Computed values

According to HSE06, Pb substituting for Al in Al7BN8 [No. 8] (an ordered alloy, on the 4b site with 4 N neighbours at a mean 1.90 Å) has a minimum Pb–N interatomic distance in charge state +1 of 2.08 Å, a Δr(Pb) from the lattice site, q = +1 of 0.04 Å, a minimum Pb–N interatomic distance in charge state 0 of 2.15 Å, a Δr(Pb) from the lattice site, q = 0 of 0.15 Å, a minimum Pb–N interatomic distance in charge state -1 of 2.19 Å and a Δr(Pb) from the lattice site, q = -1 of 0.15 Å.